LDA predicts that C6H3F3 (space group C2/c) (at 2 GPa) has a me* of 2.98 m₀.
PBEsol gives layered perovskite Sr2TiO4 (+3% shear, axes [110] and [001]) (remark: doubtful) a me* of 0.59 m₀.
r²SCAN+D3(BJ) gives Sr3Bi2O4Te2 (space group R-3m) a me* of 0.50 m₀.
r2SCAN predicts that KIF6 (space group R-3m) (remark: doubtful) has a me* of 2.69 m₀.
r2SCAN predicts that YTaN2O (space group Pmc2_1) (at a pressure of 5 GPa) (remark: doubtful) has a me* of 0.98 m₀.
rVV10 predicts that C10H6Te2 (space group P-1) (remark: doubtful: the cell isn't fully relaxed) has a me* of 1.58 m₀.
HSE06 gives Cs2TeAt6 (space group I4/mmm) a me* of 0.21 m₀.
vdW-DF3-opt2 gives PbHgSe2 (space group I-42d) a me* of 0.42 m₀.
PBEsol gives ordered Ba0.5Sr0.5Nb2O6 (space group P2/m) a me* of 0.79 m₀.
rVV10 gives CO2 (space group R-3c) (at a pressure of 0.5 GPa) a me* of 0.71 m₀.
r2SCAN predicts that Ag3InAl2Se6 (space group I-42d) has a me* of 0.14 m₀.
r2SCAN gives Cd4ZnSe5 (space group I-4) a me* of 0.10 m₀.
HSE06 gives BaCu2TiS4 (space group I222) (at a pressure of 1.5 GPa) a me* of 0.94 m₀.
r²SCAN+D3(BJ) gives C4H8N2O2Se (space group P-1) (at a pressure of 3 GPa) (remark: doubtful) a me* of 3.29 m₀.
HSE06 gives Li2CaMgCl6 (space group R3) a me* of 0.41 m₀.
HSE06 gives CsGaTe2 (space group Ama2) (+2.25% shear strain between [100] and [001]) a me* of 0.74 m₀.
HSE06+D3 predicts that C6H6Cl2N2O (space group P-1) (remark: doubtful) has a me* of 3.76 m₀.
HSE06 predicts that SnCdSeTe (space group P6_3mc) (using the SnZnSeTe cell parameters) (remark: doubtful) has a me* of 0.40 m₀.
HSE06 predicts that AgGaSe2O8 (space group C2/m) (uniaxial [001] strain of +2.4%) has a me* of 0.43 m₀.
LDA gives Mg2ZnBN3 (space group P63/mmc) (-2.25% biaxial strain in the (0001) plane) a me* of 0.25 m₀.
r²SCAN+D3(BJ) gives C8H4N2 (space group P2_1/c) a me* of 2.34 m₀.
SCC-DFTB+LJ (tight binding) predicts that C20H28S4 (space group P-1) has a me* of 2.53 m₀.
r2SCAN predicts that thoreaulite (Ta2SnO6) ((010) biaxial strain, ε = -3%) (remark: doubtful) has a me* of 1.59 m₀.
TASK gives GeBi2Te4 (space group R-3m) a me* of 0.22 m₀.
rev-vdW-DF2 gives InGaTeS (space group Cm) (Cm order with 50% unlike pairs) (remark: doubtful: the gap is so narrow that the bands may be inverted) a me* of 0.33 m₀.
PBEsol predicts that Cu6TaVTe8 (space group P-4m2) ((110) plane strained biaxially by +3%, remaining dimensions unchanged) has a me* of 1.14 m₀.
PBEsol predicts that HgCr2O4 (space group I4_1/amd) (remark: doubtful: the gap is so narrow that the bands may be inverted) has a me* of 0.55 m₀.
HSE06+D3 predicts that SrPtBr6 (space group R-3m) (remark: doubtful) has a me* of 0.30 m₀.
r2SCAN gives CdZn5SSe5 (space group P3m1) (-1.6% uniaxial strain along [11-20]) a me* of 0.13 m₀.
GLLB-SC gives zinc-blende BP a me* of 0.32 m₀. When BP (F-43m) is measured, the electron mass is 0.67 m_e (zincblende, 300 K).
LAK gives AsSnPS6 (space group R3) a me* of 0.34 m₀.
WC predicts that orthorhombic tridymite (SiO2) (space group C222_1) (uniaxial [100] strain of +2%) has a me* of 1.44 m₀. Measurements on SiO2 (amorphous) find an electron mass of 0.5 m_e (film, tunnelling effective mass, thermally grown thin oxide, Fowler-Nordheim tunnelling).